Simulation summary

CsErTe2 (space group R-3m); MACE-MPA-0 (machine-learned potential) (remark: without LO-TO splitting); highest phonon wavenumber at q = 0 (without LO–TO splitting): 129 cm⁻¹
C6F8O4 (space group P-1, No. 2), at 6 GPa; r2SCAN+D3(BJ) (remark: without LO-TO splitting); highest phonon wavenumber at q = 0 (without LO–TO splitting): 1834 cm⁻¹
SrCo2SiGe (space group I4mm, No. 107); HSE06 (remark: doubtful: a missing or small moment may come from starting with too little spin, or none; without LO-TO splitting); highest phonon wavenumber at q = 0 (without LO–TO splitting): 400 cm⁻¹
C4H7BrINS2 (space group Cc, No. 9); rVV10 (remark: without LO-TO splitting); highest phonon wavenumber at q = 0 (without LO–TO splitting): 3079 cm⁻¹